Calculated properties

CdSbS<sub>2</sub>Cl (space group Pnma), indium at the cadmium position; hybrid DFT (HSE06); E(−/+) - E<sub>VBM</sub> 2.19 eV; E<sub>CBM</sub> - E(−/+) 0.22 eV
Sr<sub>3</sub>Sc<sub>2</sub>O<sub>5</sub>Te(001) slab (space group P4/mmm), half a layer of Te termination above Sr, from the bulk band edges; DFT (r2SCAN); IP 5.98 eV
orthorhombic antiperovskite Ca<sub>3</sub>GeO(121) slab (space group Pnma), 4 Ca termination above Ca; DFT (r2SCAN) (remark: The ionisation energy lies outside the usual range, so it may be wrong); depth of empty surface states below the conduction band minimum 0.27 eV; directionally averaged tensile surface stress 0.8 N/m
CZTSe (space group I-42m), tin monovacancy; r2SCAN with HSE06 band edges; E(+/2+) - E<sub>VBM</sub> 0.11 eV; E<sub>CBM</sub> - E(+/2+) 0.50 eV
Y<sub>12</sub>Ni<sub>6</sub>Pb(110) slab (space group Im-3), YNi termination above 2 Y; DFT (r2SCAN); work function 3.29 eV
ThBi2 (space group P4/nmm), (100) surface, ending in half a plane of ThBi2 over ThBi2; r2SCAN+rVV10; surface energy σ 1.14 J m⁻²
YAl<sub>2</sub>Si<sub>2</sub>(10-10) slab (space group P-3m1), half a layer of Y termination above AlSi; DFT (r2SCAN); surface energy σ 1.25 J m⁻²
GaBi (space group P4/nmm); r2SCAN+rVV10; theoretical E<sub>g</sub> (with SOC) 0.00 eV